First-principles data

Sr2SiO4 (Fddd, no. 70)
functional: MACE-MPA-0 (machine-learned potential)
Hill-averaged shear modulus G_H: 35.03 GPa
aggregate Young's modulus Y (VRH): 92.22 GPa
polycrystalline Poisson's ratio ν (Hill average): 0.316
speed of sound (longitudinal, polycrystalline): 5.682 km s⁻¹
polycrystalline transverse sound velocity: 2.945 km s⁻¹
Θ_D (elastic): 391.9 K

IrPdPtAgO6 (R3)
functional: r²SCAN+D3(BJ)-ATM
volume per atom: 11.6 Å³/atom